HfNi5P4 (space group Immm) by r2SCAN → states at the Fermi level 0.49 per eV per atom
V2Fe3Si (space group P63/mmc) by r2SCAN → interband ε2 (3 eV) 22, interband ε2 (5 eV) 7.3
LaSi3N5 (space group P2_12_12_1) by r2SCAN → mean Bader charge (La) 2.07 e, mean Bader charge (Si) 3.19 e, mean Bader charge (N) -2.33 e
Y4CS (space group P2/m) by r2SCAN → mean Bader basin volume (Y) 23.6 Å³, mean Bader basin volume (C) 22.0 Å³, mean Bader basin volume (S) 27.7 Å³